Calculated properties

Al2O3 (amorphous, 7.2 surface F per nm²), reaction Ru(EtCp)2 → Ru(EtCp)* + EtCp* (Ru(EtCp)2 = bis(ethylcyclopentadienyl)ruthenium), 1.11 nm² cell by r2SCAN+rVV10 (remark: an unconfirmed saddle; crowded by its periodic images; one patch of a glass that a learned potential made; the saddle may be that of another motion; the slab has a lower form) => q_B(reacting Al, TS) from Bader charge analysis 2.56 e, q_B(reacting F, TS) from Bader charge analysis -0.89 e, q_B(reacting Ru, TS) from Bader charge analysis 0.77 e